First-principles data

compound  system  theory  remark  zinc-67 quadrupolar coupling C_Q [MHz]  quadrupolar asymmetry
low-density amorphous InGaZnO$_4$ (4.75 g/cm³)  Zn atom (bonded to 4 O; 3.67 Å from the defect) at interstitial H (charge -1; as a hydroxyl; nearest metals Zn at 2.5 Å, Zn at 2.5 Å, Zn at 3.2 Å, Ga at 3.6 Å and In at 3.6 Å)  r2SCAN  such values missed their lab check; a learned potential made the glass; metals trap two of the electrons, and in HSE06 such forms are almost never as stable as charge +1; the sign means little, as η is near 1  -25.6  0.99